[hybrid DFT (HSE06)] (001)-oriented InSnSe3 surface (space group P-1), 14.4 Å film: work function = 5.30 eV
[hybrid DFT (HSE06)] (10-10)-oriented MoVC2 surface (space group P-3m1), 12.4 Å film: work function = 4.63 eV